Cu6GeSi2S9 (Imm2) was studied in r²SCAN, where its magnetic moment equals 0.00 μ_B/atom.
Within r²SCAN, ZnIr2B2 (I4/mmm) is found to have a magnetic moment of 0.00 μ_B/atom.
Within r²SCAN, Y2Ge5 (Immm) is found to have a magnetic moment of 0.00 μ_B/atom.
AlFeGe (I4mm) was studied in r²SCAN, where its magnetic moment equals 0.00 μ_B/atom.
Within r²SCAN, Cu2CaSi2 (I4/mmm) is found to have a magnetic moment of 0.00 μ_B/atom.
BaGeF6 (R-3) was studied in r2SCAN+rVV10, where its magnetic moment equals 0.00 μ_B/atom.
Ti6ZrNaN8 (Fm-3m) was studied in r²SCAN, where its magnetic moment equals 0.00 μ_B/atom.
ScTiNb2C3N (P21/m) was studied in r²SCAN, where its magnetic moment equals 0.00 μ_B/atom.
Within r2SCAN0, Zr7Sr16SbO32 (P-1) is found to have a magnetic moment of 0.02 μ_B/atom.
Within r2SCAN+rVV10, GaPtCu2 (P4/mmm) is found to have a magnetic moment of 0.00 μ_B/atom.
Within r2SCAN+rVV10, GeAs2Te4 (P4_2/m) is found to have a magnetic moment of 0.00 μ_B/atom.
Ta16S31 (R3m) was studied in r²SCAN, where its magnetic moment equals 0.00 μ_B/atom.